Simulation summary

ScGaO$_{3}$ (space group R32) by DFT-PBEsol -> lattice constant a 5.142 Å, lattice constant c 13.90 Å, density 5.093 g/cm³, mean distance to the nearest neighbour 1.990 Å
Pb$_{2}$CuWO$_{6}$ (space group I4/m), +1% uniaxial strain parallel to [001] by DFT-PBEsol -> lattice constant a 5.320 Å, lattice constant c 8.964 Å, density 9.919 g/cm³, mean distance to the nearest neighbour 2.079 Å, shortest distance from Cu to its first shell of neighbours 1.939 Å, longest distance from Cu to its first shell of neighbours 1.939 Å
BaSrZr$_{2}$O$_{6}$ (space group P4/mmm), under biaxial strain of -1.6% in the (110) plane by DFT-PBE -> lattice constant a 4.195 Å, lattice constant c 8.275 Å, density 5.741 g/cm³, mean distance to the nearest neighbour 2.245 Å, shortest distance from Ba to its first shell of neighbours 2.926 Å, longest distance from Ba to its first shell of neighbours 3.007 Å
AuAlZr$_{2}$O$_{6}$ (space group Pmm2), external pressure of 5 GPa by DFT-PBEsol -> lattice constant a 3.517 Å, lattice constant b 8.976 Å, lattice constant c 4.029 Å, density 6.560 g/cm³, mean distance to the nearest neighbour 1.970 Å, mean distance from the Zr site to its 5 nearest neighbours 2.029 Å
La$_{2}$CoZn$_{8}$ (space group P4/mmm) by DFT-PBE -> lattice constant a 4.262 Å, lattice constant c 12.45 Å
ordered Si$_{0.5}$Ge$_{0.5}$ (space group Imm2), under biaxial strain of -1% in the (001) plane by DFT-PBEsol -> lattice constant a 3.877 Å, lattice constant b 6.706 Å, lattice constant c 6.831 Å, density 3.767 g/cm³, mean distance to the nearest neighbour 2.365 Å, shortest distance from Si to its first shell of neighbours 2.356 Å
ordered Ba$_{0.5}$Ca$_{0.5}$Si$_{2}$ (space group C222$_{1}$), under biaxial strain of +0.75% in the (010) plane by DFT-PBEsol -> lattice constant a 9.172 Å, lattice constant b 9.261 Å, lattice constant c 6.572 Å, density 3.447 g/cm³, mean distance to the nearest neighbour 2.649 Å, shortest distance from Ba to its first shell of neighbours 3.247 Å
SnZn$_{3}$Te$_{4}$ (space group P4/mmm), external pressure of 1 GPa by DFT (r2SCAN) -> lattice constant a 4.170 Å, lattice constant c 11.61 Å, density 6.788 g/cm³, mean distance to the nearest neighbour 2.827 Å, shortest distance from Zn to its first shell of neighbours 2.786 Å, longest distance from Zn to its first shell of neighbours 3.016 Å
Au$_{3}$AsS$_{3}$ (space group R3c) by DFT-PBEsol (remark: doubtful) -> lattice constant a 10.55 Å
SnGe3Si12 (space group Cm), +1.6% biaxial strain in the (100) plane by DFT-PBEsol -> lattice constant a 17.01 Å, lattice constant b 3.983 Å, lattice constant c 13.20 Å, density 3.218 g/cm³, mean distance to the nearest neighbour 2.386 Å, shortest distance from Ge to its first shell of neighbours 2.389 Å
HfTaN$_{2}$ (space group P$\bar{6}$m2), external pressure of 2 GPa by DFT-PBEsol -> lattice constant a 3.009 Å, lattice constant c 5.500 Å, density 14.92 g/cm³, mean distance to the nearest neighbour 2.202 Å
Zr$_{3}$Ni$_{2}$Zn (space group Fd$\bar{3}$m) by DFT-PBE -> lattice constant a 11.78 Å
Ba$_{2}$SiN$_{2}$Cl$_{2}$ (space group C2/m), external pressure of 2 GPa by DFT-PBE -> lattice constant a 11.04 Å, lattice constant b 4.432 Å, lattice constant c 7.508 Å, density 3.715 g/cm³, mean distance to the nearest neighbour 2.357 Å
KFeSe$_{2}$ (space group C2/c), under biaxial strain of +1.5% in the (001) plane by DFT-PBEsol -> lattice constant a 7.223 Å, lattice constant b 11.69 Å, lattice constant c 5.401 Å, density 3.992 g/cm³, mean distance to the nearest neighbour 2.567 Å, shortest distance from Se to its first shell of neighbours 2.310 Å
delta-NbN by DFT-PBE -> lattice constant a 4.423 Å, density 8.209 g/cm³, mean distance to the nearest neighbour 2.211 Å, shortest distance from N to its first shell of neighbours 2.211 Å, longest distance from N to its first shell of neighbours 2.211 Å [lab value: a = 4.388 Å (δ, NaCl type, N-deficient, NbN0.88-NbN0.98), density 8.43 g/cm³ (B1 (NaCl))]
IrRhCo$_{2}$ (space group Cm), -2% uniaxial strain parallel to [010] by DFT-PBEsol -> lattice constant a 8.597 Å, lattice constant b 2.570 Å, lattice constant c 4.427 Å, density 14.26 g/cm³, mean distance to the nearest neighbour 2.521 Å, shortest distance from Rh to its first shell of neighbours 2.526 Å